crystal; symmetry; case; functional; result
Th(NO3)2(OH)2·2H2O; C2/c, #15; -; r²SCAN+rVV10; "square root of the a-axis mean-square displacement of H at 298 K 0.161 Å; root-mean-square displacement of hydrogen atoms along b at 298 K 0.179 Å; 298 K rms displacement ⟨u_c²⟩^(1/2) of hydrogen atoms 0.201 Å; square root of the a-axis mean-square displacement of O at 298 K 0.116 Å; root-mean-square displacement of oxygen atoms along b at 298 K 0.130 Å; 298 K rms displacement ⟨u_c²⟩^(1/2) of oxygen atoms 0.148 Å"
Cu2ZnO4; I41/amd; at 300 K; r²SCAN; "phononic part of the thermal conductivity for heat flow along the crystallographic a axis 32 W/m·K; phonon thermal conductivity along b 32 W/m·K; lattice thermal conductivity along the c axis 6.9 W/m·K"
BrI3Pb3S; P21/m, #11; -; r²SCAN and r²SCAN+rVV10; static dielectric constant 22
SbSe3Si; R-3, #148; -; r²SCAN+rVV10; "theoretical E_g (direct) 0.73 eV; theoretical band gap including spin-orbit coupling 0.65 eV"
Bi2O9SrTa2; Cmc21, #36; electrons as charge carriers; r²SCAN with spin–orbit coupling; "thermoelectric power at 600 K and a carrier density of 1e+18 cm⁻³ -632 μV K⁻¹; thermoelectric power at 600 K and a carrier density of 1e+19 cm⁻³ -435 μV K⁻¹; thermoelectric power at 600 K and a carrier density of 1e+20 cm⁻³ -243 μV K⁻¹; thermoelectric power at 600 K and a carrier density of 1e+21 cm⁻³ -91 μV K⁻¹"
B6Ba7FeO18; R-3, #148; -; r²SCAN+U; "298 K rms displacement ⟨u_c²⟩^(1/2) of barium atoms 0.101 Å; r.m.s. amplitude of thermal vibration of Ba transverse to the c-axis at T = 298 K 0.104 Å; 298 K rms displacement ⟨u_c²⟩^(1/2) of iron atoms 0.080 Å; r.m.s. amplitude of thermal vibration of Fe transverse to the c-axis at T = 298 K 0.084 Å; 298 K rms displacement ⟨u_c²⟩^(1/2) of boron atoms 0.088 Å; r.m.s. amplitude of thermal vibration of B transverse to the c-axis at T = 298 K 0.094 Å"
Al2CaP4Sr2; C2/m, #12; at 600 K; r²SCAN; "median MFP of heat-carrying phonons 8.5 nm; κ-weighted median phonon speed 2.8 km/s; median heat-carrier lifetime 3.2 ps"
As7Ga8P; F-43m, #216; electrons as charge carriers; r²SCAN with spin–orbit coupling; (S²σ/τ)_max at T = 300 K subject to abs(S) ≥ 100 μV/K 0.96 ×10¹⁰ W/(m K² s)